Calculated properties

Within CCSD(T)//ωB97X-D3(BJ), the gas-phase dissociative electron attachment e⁻ + SiMeCl → SiCl⁻ + CH3 (remark: not checked against measurements) is found to have a thermochemical reaction threshold ΔE(0 K) of 1.88 eV.